## AgCl7Rb2 (010) [C2/m], 13.7 Å thin film
mBEEF results
electron affinity χ: 6.44 eV

## Ge2STe (010) [P21/m], 4.0 Å thin film
DFT (r2SCAN) results
electron affinity χ: 4.15 eV

## AuHS [Aem2], two-dimensional (2D) nanosheet, N = 2 layers
HSE06+D3 results
electron affinity χ: 2.42 eV

## HgS2Zn (010) [Pmc21], 13.8 Å thin film
HSEsol results
electron affinity χ: 4.41 eV

## SiTe3Y [P-31m], two-dimensional (2D) nanosheet, layer count 1
v2-sregTM results
electron affinity χ: 4.71 eV

## Hf4S8Te2Zr, two-dimensional (2D) nanosheet
HSEsol+SOC results
electron affinity χ: 4.90 eV

## ClHORb2 (100) [P21/m], 12.5 Å thin film
PBEsol+D3(BJ) results
electron affinity χ: 1.05 eV

## La2Se3 (010) [P21/m], 10.6 Å thin film
DFT-PBEsol results
electron affinity χ: 4.25 eV

## Pb3Se4Sn (110) [P4/mmm], 6.1 Å thin film
DFT (r2SCAN) results
electron affinity χ: 2.93 eV

## Ga5NP3As [R3m], (11-20) surface, 3.8 Å film
HISS results
electron affinity χ: 3.28 eV

## orthorhombic O5V2 (100) [Pmmn], 8.8 Å thin film
SG4 results
electron affinity χ: 5.57 eV
expt.: O5V2 (Pmmn): electron affinity = 6.46 eV

## CdH3I3S [P1], two-dimensional (2D) nanosheet, layer count 1
r²SCAN+D3(BJ) results
remark: doubtful
electron affinity χ: 2.74 eV